Calculations on Ba2AuP [R3m, #160] with WC (remark: doubtful) yield a hole mass (harmonic mean over directions) of 2.279 m_e.
Calculations on Ne [Fm-3m, #225] with HSE06+D3 (remark: doubtful: two programs disagree under rVV10) yield a hole mass (harmonic mean over directions) of 5.585 m_e.
With DFT-PBEsol, we obtain for CuCd2ScTe4 [I-42m, #121] a hole mass (harmonic mean over directions) of 1.887 m_e, a shear modulus (Hill average) of 11.08 GPa, a Young's modulus (Hill average) of 30.82 GPa, an elastic constant C11 of 58.23 GPa and an elastic constant C12 of 42.78 GPa.
Calculations on SnZnSi2O6 [R3] with DFT (LDA) yield a hole mass (harmonic mean over directions) of 0.959 m_e.
Calculations on SiBr3 [R-3, #148] with vdW-DF2 yield a hole mass (harmonic mean over directions) of 1.758 m_e, a shear modulus (Hill average) of 5.35 GPa, a Young's modulus (Hill average) of 13.93 GPa, an elastic constant C11 of 24.20 GPa and an elastic constant C12 of 8.22 GPa.
Calculations on Tl3SeO3F3 [R3m] with DFT (r2SCAN) (remark: doubtful) yield a hole mass (harmonic mean over directions) of 2.259 m_e.
With DFT-PBEsol, we obtain for Pb3CdSe4 [R-3m, #166] a hole mass (harmonic mean over directions) of 0.205 m_e, a shear modulus (Hill average) of 23.84 GPa, a Young's modulus (Hill average) of 62.90 GPa, an elastic constant C11 of 86.46 GPa and an elastic constant C12 of 42.33 GPa.
With MGGAC, we obtain for ordered NaTaSe1.5S0.5 [P3m1, #156] (biaxially strained by -2% in the (0001) plane) (remark: doubtful) a hole mass (harmonic mean over directions) of 0.536 m_e.
With DFT (r2SCAN), we obtain for Hf2ZrNi4As4 [I-42m, #121] (remark: doubtful) a hole mass (harmonic mean over directions) of 0.960 m_e.
With DFT (r2SCAN), we obtain for C2ZnN2Se2 [P21/c, #14] a hole mass (harmonic mean over directions) of 1.607 m_e.
With DFT-PBEsol, we obtain for NaAg2GaCl6 [R3, #146] (remark: doubtful) a hole mass (harmonic mean over directions) of 2.944 m_e.
Calculations on orthorhombic CdP2 (pressurized to 4 GPa) with DFT-PBEsol yield a hole mass (harmonic mean over directions) of 0.514 m_e.
Calculations on C6H3F3 [C2/c] (at 1.5 GPa) with DFT (LDA) (remark: doubtful) yield a hole mass (harmonic mean over directions) of 3.663 m_e.
Calculations on Li2GeSe3 [Cc, #9] with DFT-PBEsol yield a hole mass (harmonic mean over directions) of 0.530 m_e.
With DFT (r2SCAN), we obtain for Zr4IrRh3As4 [P-43m, #215] a hole mass (harmonic mean over directions) of 0.319 m_e, a shear modulus (Hill average) of 64.72 GPa, a Young's modulus (Hill average) of 171.4 GPa, an elastic constant C11 of 231.7 GPa and an elastic constant C12 of 128.3 GPa.
With DFT (LDA), we obtain for C22H18N4O6S2 [P21/c] (+1.5% uniaxial strain along [100], other dimensions held) a hole mass (harmonic mean over directions) of 4.808 m_e.
Calculations on InAlSbAs [P3m1] with HLE17 (remark: doubtful: the gap is so narrow that the bands may be inverted) yield a hole mass (harmonic mean over directions) of 0.082 m_e.
With DFT (LDA), we obtain for Ge3SeTe2 [P3m1] a hole mass (harmonic mean over directions) of 0.065 m_e.
With DFT (r2SCAN), we obtain for Ag2SnTe3 [Cmc21, #36] (remark: doubtful: the gap is so narrow that the bands may be inverted) a hole mass (harmonic mean over directions) of 1.021 m_e.
With DFT-PBEsol, we obtain for Rb2GeBr2I2 [I4/mmm, #139] ((001) biaxial strain, ε_∥ = +2%, ε_⊥ = 0) a hole mass (harmonic mean over directions) of 0.198 m_e, an energy relative to the unstrained cell of 4.185 meV/atom and a mean in-plane stress, positive in tension of 0.859 GPa.
With AK13, we obtain for MgCuAgI4 [Aem2, #39] (remark: doubtful) a hole mass (harmonic mean over directions) of 1.894 m_e.
Calculations on C2N2O2Se [Pnma, #62] (pressurized to 1 GPa) with r2SCAN+D4+SOC yield a hole mass (harmonic mean over directions) of 4.681 m_e.
With GLLB-SC, we obtain for HfZr2S5Te [P1, #1] (biaxially strained by +2% in the (001) plane) a hole mass (harmonic mean over directions) of 0.946 m_e.
With DFT-PBEsol, we obtain for CdTiO3 [P-1, #2] (same cell size and shape as CuTiO3) a hole mass (harmonic mean over directions) of 1.545 m_e.